DFT results

crystal & case & method & remark & diagonal component of the surface stress tensor along the 3.18 Å cell edge (tension positive) [N/m] & τ_⊥ (surface stress normal to the 3.18 Å cell edge, tension positive) [N/m] & shear surface stress abs(f_12) (axis 1 along the 3.18 Å lattice vector) [N/m] \\
\hline
free-standing (110) film of 16 cation layers cut from zinc blende (F-43m) GaN & pristine surface, indexed using lattice parameters 4.5, 4.5 and 4.5 Å & r2SCAN+rVV10 & not checked against measurements & -1.02 & -0.20 & 0.00 \\